{"compound": "O-vacancy center near the interface of a nitrided SiO₂ gate dielectric on polar-oriented 4H-SiC", "system": "0.6 Å into the amorphous SiO2 from interface 2, the C face, (000-1), of 4H-SiC against nitrided SiO2, total charge +1, reaction: among the atoms of Si-H-C, a step that breaks C-H and forms C-Si and O-H", "method": "r²SCAN + transition-state theory with a kT/h prefactor", "remark": "one path at one site in one model; a more direct path may be much lower; not checked against measurements", "log10 of the zero-point-corrected forward rate per second (at 125 °C)": -1.4, "log10 of the zero-point-corrected forward rate per second (at 400 °C)": 4.7}
{"compound": "SiO₂ on pseudomorphic Si₀.₇₅Ge₀.₂₅(001) with the in-plane lattice constant of Si", "system": "Si dangling bond (backed by two Si and one Ge, a model of the Pb1 centre) near the interface, 1.0 Å into the Si0.75Ge0.25 from interface 1, total charge 0, reaction: Si• + NH3 → Si-NH2 + H", "method": "RPBE + transition-state theory with a kT/h prefactor", "remark": "one path at one site in one model; the bonds that change differ from those named; the released atom ends up bonded, not free; not checked against measurements", "log10 of the zero-point-corrected forward rate per second (at 125 °C)": -5.0, "log10 of the zero-point-corrected forward rate per second (at 400 °C)": 2.6}